Calculated properties

* InAl3As4 (P-43m), point defect C_In, ordered phase of the alloy: r2SCAN with HSE06 band edges (remark: this method missed its lab check) trap level E_t − E_v (0/+) 1.30 eV, donor ionization energy (0/+) 0.85 eV, acceptor ionization energy (−/0) 1.67 eV, trap depth E_c − E_t (−/0) 0.48 eV
* CuAu-type InGaAs2, Vac_As–Be_Ga pair, ordered alloy, lowest-energy configuration for each charge state: DD-r2SCAN (remark: not checked against measurements) lowest eigenvalue of the elastic dipole tensor in charge state 0 (positive for lattice expansion) -17.4 eV, second-largest principal component of the elastic dipole tensor for charge state 0 (positive if the defect expands the lattice) -7.3 eV, P_1 in the 0 charge state (elastic dipole principal values ordered P_1 ≥ P_2 ≥ P_3, positive for dilatation of the crystal) -1.8 eV
* wurtzite beryllia (P63mc), point defect B_Be, overall spin moment 1 μB when the defect charge is 0, 0 μB when it is -1: DD-r2SCAN (remark: one charge is never the lowest (negative U); such values missed their lab check) vertical luminescence energy for conduction-band electron capture, initial defect charge 0 0.97 eV, Franck-Condon photoionization energy for electron release from charge -1 6.29 eV, vertical luminescence energy for valence-band hole capture, initial defect charge -1 5.42 eV, vertical absorption energy for exciting a valence band electron to the defect at charge 0 10.74 eV
* hydroxylated monoclinic HfO2(-111) with 2.3 terminal and 2.3 bridging OH/nm², reaction O-H* + NiCp2 → O-Ni(C5H5)* + CpH (first ligand exchange), 1.31 nm² slab cell: r2SCAN+rVV10 (remark: a structure isn't fully relaxed) bond distance of the new Ni-O bond in the product state 1.85 angstrom
* gallium(III) nitride, F_i–Mn_Ga pair, charge 0, spin 3/2, about Cs symmetry, nucleus: Ga with 4 N at 1.95 to 2.05 Å and 1 F at 2.04 Å, 3.15 Å from the atom with the most spin, mean of 2 alike: hybrid DFT (HSE06) (remark: the isotropic part lacks core polarization) gallium-69 hyperfine parameter along the principal axis of weakest coupling 13.0 MHz, intermediate-magnitude principal value of the ⁶⁹Ga hyperfine tensor 13.3 MHz, principal value of A(⁶⁹Ga) with the greatest magnitude 17.5 MHz
* low quartz (silicon dioxide), Li_i–Ga_Si pair, charge +1, spin 1/2, about C1 symmetry, nucleus: O with 1 Si at 1.70 Å and 1 Ga at 1.93 Å, with the most spin: r2SCAN on HSE06 geometries (remark: HSE06, which gave the structure, may spread the hole too far; in a test radical the isotropic part was over 25% off the all-electron value) isotropic hyperfine interaction with the oxygen-17 nucleus -83.5 MHz, anisotropic ¹⁷O hyperfine coupling constant b (A∥ = a + 2b) -106 MHz
* amorphous indium gallium zinc oxide with an atomic ratio of In:Ga:Zn = 5:1:6, O atom (bonded to 2 In and 1 Zn; 2.94 Å from the defect) at an O vacancy (charge 0; the missing O was bonded to 2 In and 1 Ga; nearest metals In at 1.6 Å, Ga at 1.7 Å, In at 2.4 Å, Zn at 3.3 Å and In at 3.6 Å): DFT (r2SCAN) (remark: not checked against measurements; a learned potential made the glass; it may ionize in a larger cell; with the core hole its sign may differ) O 1s binding energy shift without final-state effects, relative to the O average in the defect-free film 0.03 eV, initial-state O 1s core-level binding energy shift relative to the same atom in the defect-free structure 0.25 eV
* SiO2 on 4H-SiC(1-100), O atom (bonded to 2 Si at 1.60 to 1.61 Å with an angle of 155°; 5.3 Å from the defect's centre; 6.1 Å into the amorphous SiO2 from the other interface) at an O vacancy (charge +1; spin moment 1 μB; 4.6 Å into the amorphous SiO2 from the interface) in a stack: PBEsol ΔSCF on HSE06 geometries (remark: atoms' shifts narrowly missed their lab check; one small model of the interface; atoms move off their sites) contribution of initial-state effects to the oxygen 1s XPS shift compared with the same atom without the defect 0.14 eV, final-state contribution to the O 1s core-level shift relative to the same atom without the defect 0.00 eV
* bare silicon (001) surface with a 2×1 reconstruction, band of the bend of SiH bonded to Ge and two Si (2 modes per cell) at the reacting site after the step Ge2H6(g) → Ge2H5* + H* (at the two atoms of one dimer (bare Si and bare Ge)), lateral cell size 2.4 nm²: DFT (PBEsol) (remark: the product may have lower forms) harmonic band position averaged over modes with intensities as weights 581 1/cm
* isolated slab with 6 metal-atom layers built from bulk P42/nmc Hf0.5Zr0.5O2 in the (101) orientation, indexed on a 3.6 × 3.6 × 5.2 Å cell, Hf and Zr in alternate planes, 1×2 cell, bare, doped with 2 La for Hf and 1 O vacancy per 90 Å² cell, dopants in the outermost cation layer at the face with the lower vacuum level before doping: r2SCAN on r2SCAN+rVV10 geometries (remark: the same calculation in r2SCAN+rVV10 missed its lab check; the doped film is only metastable with the dopants in the middle) dopant segregation energy (mid-film reference, negative when segregation is favored) -1.614 eV per La
* niobium diboride (P6/mmm), V_Nb–O complex: RPBE on rescaled r2SCAN geometries (remark: not checked against measurements; the real crystal is probably full of vacancies, unlike this ideal one) log₁₀ c_v for 50% O trapping at 100 °C (c_v in vacancies per host atom) -19.1, log₁₀ c_v for 50% O trapping at 400 °C (c_v in vacancies per host atom) -10.9, log₁₀ c_v for 50% O trapping at 800 °C (c_v in vacancies per host atom) -7.2
* Co (Fm-3m), free-standing 4 nm thick (111) film, 20 atomic layers: DFT (PBEsol) (remark: a lower magnetic state may have been missed) largest atomic moment, m_max 1.70 Bohr magnetons, lowest site magnetic moment (largest moment taken as positive) 1.60 Bohr magnetons, net magnetic moment per 20-atom cell (sum of atomic moments) 32.26 Bohr magnetons
* α-aluminum oxide (R-3c), O_i–Hf_Al pair, charge +2, spin 1/2, about C1 symmetry, nucleus: O with 1 O at 1.35 Å, 1 Al at 1.78 Å and 1 Hf at 2.45 Å, part of the defect and with the most spin: DD-PBE0 on HSE06 geometries (remark: the sign means little, as η is near 1) C_Q(¹⁷O) -13.7 MHz
* Li substituting for Ni in amorphous Ni50Ta50, arithmetic mean over sites: RPBE on r2SCAN geometries (remark: the same calculation in r2SCAN missed its lab check; a learned potential made the glass; some hops end in hardly any well; only 2 sites gave a value; sites were chosen for an easy hop of the host's atom) ΔQ relative to Ni self-diffusion (ΔE_m − E_b, vacancy mechanism, E_b > 0 for attraction) -0.08 eV
* amorphous Ga-Zn-O with Ga:Zn = 1:2, Zn atom (bonded to 5 O at 1.97 to 2.47 Å), quenched, defect-free, sample ID 4: DFT (r2SCAN) (remark: such values missed their lab check; a learned potential made the glass) C_Q(⁶⁷Zn) 17.6 MHz, asymmetry parameter η of the electric field gradient tensor 0.88
* Cu3Sn (Pmmn), D0a, b < c < a, uniaxial tension along [001], other stresses relaxed: DFT (PBEsol) (remark: the same calculation in r2SCAN missed its lab check) ideal tensile strength (first maximum of the true stress) 6.76 GPa
* Si2H6 adsorbed on Si-terminated CoSi2(111) precovered with 9.9 Cl per nm², 1.12 nm² cell: rev-vdW-DF2 (remark: the surface itself rearranges; the layer has a lower arrangement that the search missed; may include a further rebuilding of the surface) q_Bader(ads) 0.01 e, ΔΦ (after minus before adsorption) 0.03 eV, maximum harmonic vibrational wavenumber of the adsorbate 2173 1/cm
* amorphous In-Ga oxide (In:Ga = 2:1), O atom (bonded to 2 In and 2 Ga; to 1 In and 2 Ga without the defect; 3.64 Å from the defect) at interstitial H (charge -1; as a hydroxyl; nearest metals Ga at 2.4 Å, In at 2.7 Å, In at 2.8 Å, Ga at 2.8 Å and In at 3.0 Å): LAK on r2SCAN geometries (remark: such values missed their lab check; a learned potential made the glass; it may ionize in a larger cell; metals trap two of the electrons, and in HSE06 such forms are almost never as stable as charge +1) ¹⁷O quadrupolar coupling constant C_Q 3.47 MHz
* BaZrO3 perovskite containing 1 barium vacancy and 1 oxygen vacancy per 8 formula units, lowest-total-energy arrangement found, relaxed lattice and positions, Amm2, c ≥ b ≥ a in pseudocubic axes: DFT (LDA) (remark: the same calculation in r2SCAN+rVV10 missed its lab check) soft-mode frequency (E ∥ a) 203 1/cm, soft-mode frequency along the b axis 203 1/cm, soft-mode frequency along the c axis 93 1/cm, fractional soft-mode contribution to ε_ion along a 0.12, b-axis soft-mode contribution normalized to the b-axis ionic dielectric constant 0.12, soft-mode fraction of the ionic dielectric tensor component ε_ion,cc 0.24
* (OH + H)/Ge(100)-(2×1) (one pair per dimer, all OH on one side of the row), O atom (in O2; bonded to O, and to Ge of the surface; one of 2 alike) of reacted O3 (split into O (on Ge) and O2 (on Ge)), 0.78 nm⁻² coverage: r2SCAN on r2SCAN+rVV10 geometries (remark: other products may be lower; less sure, as electrons probably drifted into a level that the hole pulls down) Bader charge on O in the core-hole state, including the charge of the hole -0.40 e, gain in QTAIM electron population of the adsorbate due to the core hole (exaggerates the charge transfer) 0.58
* gas-phase dissociative ionization e⁻ + V(vinyl)4 → V(vinyl)3⁺ (rearranged) + C2H3 + 2 e⁻: r2SCAN-D4//ωB97X-D3(BJ) (remark: not checked against measurements) reaction threshold energy from thermochemistry at 0 K 8.51 eV
* gaseous Ir(MeCp)(CO)2, name: dicarbonyl(methylcyclopentadienyl)iridium: binary-encounter-Bethe (BEB) theory on G0W0 levels//ωB97X-D3(BJ) (remark: not checked against measurements) total EI cross section (8 eV) 0.113 Å², total EI cross section (10 eV) 0.918 Å², total EI cross section (12 eV) 2.38 Å², total EI cross section (15 eV) 4.83 Å², total EI cross section (20 eV) 10.4 Å², total EI cross section (30 eV) 18.7 Å²
* lone W adatom on the Ru-alloyed Cu(111) surface, with Ru in 25% of top-layer sites: transition-state theory on r2SCAN+rVV10 (remark: not checked against measurements; the adatom is metastable, as it's lower once it enters or rearranges the surface; the slab's magnetism may be an artefact; the added element's arrangement is assumed; the prefactor is assumed, and may be tenfold off) rate constant k_ex(25 °C) per path for exchange with a surface atom 0.00037 s⁻¹, rate constant k_ex(100 °C) per path for exchange with a surface atom 0.84 s⁻¹, rate constant k_ex(250 °C) per path for exchange with a surface atom 6200 s⁻¹, rate constant k_ex(400 °C) per path for exchange with a surface atom 910000 s⁻¹
* 4H-silicon carbide, F_i–Vac_Si pair, at the k site of Si, total magnetic moment 1 μ_B for q = -2 and 0 μ_B for q = -3: DFT (r2SCAN) (remark: such values missed their lab check) lattice relaxation energy in charge state -2, starting from the relaxed structure of charge state -3 0.30 eV, mean number of phonons emitted (Huang–Rhys factor) on relaxing in charge state -2 from the charge -3 geometry 5.5, 1D effective phonon energy ħΩ, charge -2, -2/-3 CCD 44 meV, lattice relaxation energy in charge state -3, starting from the relaxed structure of charge state -2 0.38 eV, mean number of phonons emitted (Huang–Rhys factor) on relaxing in charge state -3 from the charge -2 geometry 7.0, 1D effective phonon energy ħΩ, charge -3, -2/-3 CCD 46 meV